Computed values

ωB97M-V//r²SCAN+rVV10 gives the reaction O-H* + MoO2Cl2 → O-MoO2Cl* + HCl at a full inhibitor layer of pyridine (bound by pyridine → pyridine*; 2.1 per nm²) on non-crystalline SiO2 with 4.1 surface OH groups per square nanometer (1.45 nm² supercell) (remark: not checked against measurements; one patch of a glass that a learned potential made; the slab has a lower form) an apparent barrier (transition state vs. separated reactants) of -0.06 eV, a ΔE‡ (from the adsorbed state) of 1.10 eV, an E(adsorbed products) − E(separated reactants) of -0.14 eV and a reaction energy between isolated reactants and isolated products of -0.16 eV.
r²SCAN+rVV10 gives the reaction C6H13S* + H2O → HexSH + OH* at a full inhibitor layer of hexanethiol (bound by HexSH → C6H13S* + ½ H2; 6.1 per nm²) on bare W(110) (1.48 nm² cell) (remark: this method missed its lab check on layers' densities and losses; a higher saddle may lie on the way; an unconfirmed saddle; the reference surface relaxed to a lower form; the saddle may be that of another motion) an apparent barrier (transition state vs. separated reactants) of 0.76 eV.
optB88-vdW//r²SCAN+rVV10 predicts that the reaction Ta(NMe2)5 → C10H29N5Ta* + H* (by C-H scission; Ta(NMe2)5 = pentakis(dimethylamido)tantalum) at a full inhibitor layer of acetic acid (bound by AcOH → C2H3O2* + ½ H2; 6.7 per nm²) on clean Cu(111) (1.48 nm² supercell) (remark: not checked against measurements; a higher saddle may lie on the way; the inhibitors move aside, over an unknown barrier) has an apparent barrier (transition state vs. separated reactants) of 2.12 eV, a ΔE‡ (from the adsorbed state) of 2.90 eV and a change in transition-state energy due to the inhibitor (inhibited − uninhibited, most favorable site on each) of 2.71 eV.
r²SCAN on r²SCAN+rVV10 geometries predicts that the reaction P-O + H2O → P-OH + H-O of one molecule with one P-O bond in glassy phosphosilicate network of composition Si32P4O74 with 0.125 P atoms per Si (at a typical P–O–P linkage of 133°, breaking bond 1.59 Å, target P bonded to 4 O, leaving O to 2 P) (remark: barely checked against measurements; the glass is a bond-switching model; probably about 0.2 eV too low, to judge by coupled cluster on molecules; the highest of 2 saddles; the H passes by way of another atom; a higher saddle may lie on the way) has a reaction barrier measured from the free molecule and the empty glass of 1.69 eV and a barrier to reaction from the molecule's energetically most favourable state beside the bond of 2.07 eV.
rev-vdW-DF2//r²SCAN+rVV10 predicts that the reaction [C4H10O3Si]H* + RuO4 → [C4H10O3Si]ORuO2(OH)* at a full inhibitor layer of butyltrihydroxysilane (bound by Si(nBu)(OH)3 + NH2* → SiC4H11O3* + NH3; 3.4 per nm²), less one molecule per cell, on amorphous Si3N4 with surface densities of 4.3 NH2 and 4.3 NH per nm² (1.16 nm² supercell) (remark: not checked against measurements; its edge-sharing tetrahedra may be unusually reactive; one patch of a glass that a learned potential made; the reference layer relaxed to a lower form; the slab has a lower form) has an apparent barrier (transition state vs. separated reactants) of 0.52 eV, a ΔE‡ (from the adsorbed state) of 1.27 eV and an E(adsorbed products) − E(separated reactants) of -0.80 eV.
rev-vdW-DF2//r²SCAN+rVV10 predicts that the reaction Ru(EtCp)2 → C14H17Ru* + H* (by C-H scission, on the surface's metal atoms; Ru(EtCp)2 = bis(ethylcyclopentadienyl)ruthenium) at a full inhibitor layer of N,N-dimethylaniline (bound by PhNMe2 → C8H10N* + ½ H2; 2.2 per nm²), less one molecule per cell, on bare TiN(100) slab (1.78 nm² supercell) (remark: not checked against measurements; a higher saddle may lie on the way; an unconfirmed saddle; its electronic state is in doubt) has an apparent barrier (transition state vs. separated reactants) of 1.45 eV, a ΔE‡ (from the adsorbed state) of 2.65 eV and a change in transition-state energy due to the inhibitor (inhibited − uninhibited, most favorable site on each) of 0.97 eV.
rev-vdW-DF2 on r²SCAN+rVV10 geometries gives the reaction Si-O + HF → Si-F + H-O of one molecule with one Si-O bond in amorphous Si2N2O (lowest found in a search over such bonds) (remark: barely checked against measurements; a learned potential made the glass; probably about 0.2 eV too low, to judge by coupled cluster on molecules; the molecule may have easier ways to react; the attacked bond doesn't fully break) a reaction barrier measured from the free molecule and the empty glass of 0.09 eV.
HSE06-D3(BJ)//r²SCAN+rVV10 predicts that the reaction O-[C3H9Si]* + MoO2Cl2 → O-MoO2Cl* + [C3H9Si]Cl at a full inhibitor layer of (dimethylamino)trimethylsilane (bound by SiMe3(NMe2) + H* → SiC3H9* + C2H7N; 3.0 per nm²), less one molecule per cell, on m-ZrO2(-111) hydroxylated with 4.5 bridging OH nm⁻² (1.33 nm² supercell) (remark: not checked against measurements) has an apparent barrier (transition state vs. separated reactants) of -0.64 eV, a ΔE‡ (from the adsorbed state) of 1.62 eV, an E(adsorbed products) − E(separated reactants) of -2.20 eV and a reaction energy between isolated reactants and isolated products of -1.13 eV.
r²SCAN+rVV10 gives the reaction O-H* + MoCl5 → O-MoCl4* + HCl at a full inhibitor layer of pivalic acid (bound by tBuCOOH + OH* → C5H9O2* + H2O; 3.6 per nm²) on non-crystalline Al2O3 with 7.2 surface OH groups per square nanometer (1.11 nm² supercell) (remark: not checked against measurements; from a constrained structure, not a true saddle; one patch of a glass that a learned potential made; the slab has a lower form) an apparent barrier (transition state vs. separated reactants) of 3.89 eV, a ΔE‡ (from the adsorbed state) of 4.32 eV and a change in transition-state energy due to the inhibitor (inhibited − uninhibited, most favorable site on each) of 5.21 eV.
rev-vdW-DF2//r²SCAN+rVV10 predicts that the reaction MoCl5 → MoCl4* + Cl* at a full inhibitor layer of acetic acid (bound by AcOH → C2H3O2* + ½ H2; 7.6 per nm²), less one molecule per cell, on clean Ru(0001) (1.57 nm² supercell) (remark: not checked against measurements; from a constrained structure, not a true saddle; the inhibitors move aside, over an unknown barrier; the top may be a constrained point on the way into the layer) has an apparent barrier (transition state vs. separated reactants) of -0.71 eV and a change in transition-state energy due to the inhibitor (inhibited − uninhibited, most favorable site on each) of 4.37 eV.
r²SCAN on r²SCAN+rVV10 geometries predicts that the reaction B-O + H2 → B-H + H-O of one molecule with one B-O bond in borophosphosilicate glass (BPSG) with 3 B and 2 P atoms per 14 Si atoms (Si28B6P4O75 cell) (at a representative 1.37 Å B–O bond, attacked B coordinated by 3 O, leaving O by 1 B and 1 Si, B–O–Si angle 138°) (remark: barely checked against measurements; the glass is a bond-switching model; probably about 0.2 eV too low, to judge by coupled cluster on molecules) has a reaction barrier measured from the free molecule and the empty glass of 2.26 eV and a barrier to reaction from the molecule's energetically most favourable state beside the bond of 2.27 eV.
rev-vdW-DF2//r²SCAN+rVV10 predicts that the reaction [C2H5O]* + Hf(OtBu)4 → OtBu* + [C2H5O]Hf(OtBu)3 (Hf(OtBu)4 = tetrakis(tert-butoxo)hafnium) at a full inhibitor layer of ethanol (bound by EtOH + OH* → C2H5O* + H2O; 5.9 per nm²) on amorphous HfO2 with 6.7 OH per nm² (1.19 nm² cell) (remark: not checked against measurements; from a constrained structure, not a true saddle; one patch of a glass that a learned potential made; the constraint may raise the top) has an apparent barrier (transition state vs. separated reactants) of 2.18 eV.
optB88-vdW//r²SCAN+rVV10 gives the reaction AlMe3 → C3H8Al* + H* (by C-H scission; AlMe3 = trimethylaluminium) on clean Mo(110) (1.12 nm² supercell) (remark: r2SCAN+rVV10 missed its lab check on barriers; a lower path may exist) an apparent barrier (transition state vs. separated reactants) of -1.22 eV.
r²SCAN+rVV10 gives the reaction Ti-O + H2O → Ti-OH + H-O of one molecule with one Ti-O bond in vitreous TiO2 (one bond chosen for product stability, 1.82 Å long, coordination 5 O at the attacked Ti and 2 Ti at the leaving O, angle at that O 146°) (remark: barely checked against measurements; a learned potential made the glass; other bonds change too; probably about 0.2 eV too low, to judge by coupled cluster on molecules; the search is unsure in glasses with a metal; the attacked bond doesn't fully break) a reaction barrier measured from the free molecule and the empty glass of 0.60 eV and a barrier to reaction from the molecule's energetically most favourable state beside the bond of 0.37 eV.
rev-vdW-DF2//r²SCAN+rVV10 predicts that the reaction [C6H6N]* + MoO2Cl2 → Cl* + [C6H6N]MoO2Cl at a full inhibitor layer of aniline (bound by aniline + OH* → C6H6N* + H2O; 4.3 per nm²), less one molecule per cell, on amorphous InGaZnO4 with 6.9 OH per nm² (1.16 nm² cell) (remark: not checked against measurements; an unconfirmed saddle; one patch of a glass that a learned potential made; the slab has a lower form) has an apparent barrier (transition state vs. separated reactants) of 0.03 eV and a ΔE‡ (from the adsorbed state) of 0.85 eV.
rev-vdW-DF2 on r²SCAN+rVV10 geometries predicts that the reaction Si-N + NH3 → Si-NH2 + H-N of one molecule with one Si-N bond in amorphous SiOCN containing 11 atomic percent hydrogen (modeled as Si40O40N18C10H14) (for cleavage of one 1.8 Å bond selected for low transition-state energy, the Si under attack bound to 1 O, 2 N and 1 C, the leaving N to 3 Si at 111° and 131° from the bond) (remark: barely checked against measurements; the glass is a bond-switching model; probably about 0.2 eV too low, to judge by coupled cluster on molecules) has a reaction barrier measured from the free molecule and the empty glass of 0.48 eV.